According to PBEsol, a RbFeS₂(001) slab (C2/c) (9.5-Å-thick slab) has a mean NN distance of 2.403 Å, a slab thickness between the outermost nuclei of 9.285 Å and a shortest interatomic distance of 2.054 Å.

At the r2SCAN level, a cubic Na₃SbS₄(001) slab (17.8-Å-thick slab) shows a mean NN distance of 2.559 Å, a slab thickness between the outermost nuclei of 17.07 Å and a shortest interatomic distance of 2.335 Å.

According to LDA, a (001) film of PbS (about 15 Å thick, with Cd for the outermost Pb) has a mean NN distance of 2.721 Å, an out-of-plane distance between the outermost atoms of 11.55 Å and a distance from a substituted site to the nearest host atom in the film of 2.558 Å.

At the PBEsol level, a CsMn₂P₂(101) slab (I4/mmm) (3.6-Å-thick slab) shows a mean NN distance of 2.456 Å, a slab thickness between the outermost nuclei of 2.406 Å and a shortest interatomic distance of 2.202 Å.

According to PBE, a LaIrSi₃(100) slab (I4mm) (6.4-Å-thick slab) has a mean NN distance of 2.536 Å, a slab thickness between the outermost nuclei of 4.420 Å and a shortest interatomic distance of 2.319 Å.

According to PBE, an ordered PbS₀.₈Se₀.₂(112̄0) slab (R3̄m) (6.4-Å-thick slab) has a mean NN distance of 2.747 Å, a slab thickness between the outermost nuclei of 4.236 Å and a shortest interatomic distance of 2.610 Å.

At the PBEsol level, an ordered PtGe₀.₅Si₀.₅(010) slab (Pmc2₁) (6.0-Å-thick slab) shows a mean NN distance of 2.377 Å, a slab thickness between the outermost nuclei of 4.424 Å and a shortest interatomic distance of 2.324 Å.

According to PBEsol, the (11-20) surface of α-LiGaO2 (R-3m) (5.8 Å film) has a mean NN distance of 1.913 Å, a slab thickness between the outermost nuclei of 4.400 Å and a shortest interatomic distance of 1.839 Å.

According to PBE+D3(BJ), a free-standing 2D crystal of 1T-SnS₂ (3L) has a mean NN distance of 2.583 Å, an out-of-plane distance between the outermost atoms of 14.60 Å and a mean interlayer d-spacing of 5.815 Å.

At the LDA level, a NaFeO₂(112̄0) slab (R3̄m) (8.6-Å-thick slab) shows a mean NN distance of 1.954 Å, a slab thickness between the outermost nuclei of 7.691 Å and a shortest interatomic distance of 1.819 Å.

According to PBE, a NiZnSe₂(112̄0) slab (R3̄m) (3.6-Å-thick slab) has a mean NN distance of 2.332 Å, a slab thickness between the outermost nuclei of 3.107 Å and a shortest interatomic distance of 2.319 Å.

At the PBE level, a TiNbRu₂(110) slab (Fm3̄m) (4.4-Å-thick slab) shows a mean NN distance of 2.557 Å, a slab thickness between the outermost nuclei of 2.179 Å and a shortest interatomic distance of 2.556 Å.

According to PBE, a (101̄0) slab of PtPb (about 11 Å thick, with bismuth in place of the outermost lead) has a mean NN distance of 2.797 Å, an out-of-plane distance between the outermost atoms of 9.751 Å and a distance from a substituted site to the nearest host atom in the film of 2.857 Å.

At the PBEsol level, a TiSi(110) slab (Fm3̄m) (8.9-Å-thick slab) shows a mean NN distance of 2.486 Å, a slab thickness between the outermost nuclei of 7.558 Å and a shortest interatomic distance of 2.429 Å.

At the PBE+D3(BJ) level, a free-standing 2D crystal of BiSb₃SeTe₅ (Cm) (2L) shows a mean NN distance of 3.004 Å, an out-of-plane distance between the outermost atoms of 17.40 Å and a mean interlayer d-spacing of 10.00 Å.

According to PBEsol, a GaAlInN₃(112̄0) slab (P3m1) (7.6-Å-thick slab) has a mean NN distance of 2.039 Å, a slab thickness between the outermost nuclei of 6.577 Å and a shortest interatomic distance of 1.920 Å.

According to LDA, a K₃P(0001) slab (P6₃/mmc) (4.9-Å-thick slab) has a mean NN distance of 3.264 Å, a slab thickness between the outermost nuclei of 3.363 Å and a shortest interatomic distance of 3.165 Å.

At the PBEsol level, an IrCuGe₂(010) slab (Pnnm) (13.1-Å-thick slab) shows a mean NN distance of 2.451 Å, a slab thickness between the outermost nuclei of 11.71 Å and a shortest interatomic distance of 2.388 Å.

According to PBE, a CaEu(112̄0) slab (P6̄m2) (7.8-Å-thick slab) has a mean NN distance of 3.826 Å, a slab thickness between the outermost nuclei of 6.118 Å and a shortest interatomic distance of 3.766 Å.

According to PBEsol, the (001) surface of KO4Br (I41/a) (13.0 Å film) has a mean NN distance of 1.847 Å and a slab thickness between the outermost nuclei of 11.72 Å.

At the r2SCAN+D3(BJ) level, a free-standing 2D crystal of Sb₃GaSeS₃Te₂ (Cm) (number of layers: 1) shows a mean NN distance of 2.619 Å, an out-of-plane distance between the outermost atoms of 6.555 Å, a lattice constant a of 3.922 Å and a lattice parameter b of 7.248 Å.

According to PBEsol, a Cs₂NaBr₃(112̄0) slab (P3̄m1) (4.7-Å-thick slab) has a mean NN distance of 3.117 Å, a slab thickness between the outermost nuclei of 2.594 Å and a shortest interatomic distance of 2.821 Å.

At the PBEsol level, a (100) slab of TiGa₃ (about 8 Å thick, with silicon in place of the outermost gallium) shows a mean NN distance of 2.596 Å, an out-of-plane distance between the outermost atoms of 5.840 Å and a distance from a substituted site to the nearest host atom in the film of 2.565 Å.

According to r2SCAN, a LaPt₂Si₂(110) slab (P4/nmm) (6.4-Å-thick slab) has a mean NN distance of 2.563 Å, a slab thickness between the outermost nuclei of 4.395 Å and a shortest interatomic distance of 2.376 Å.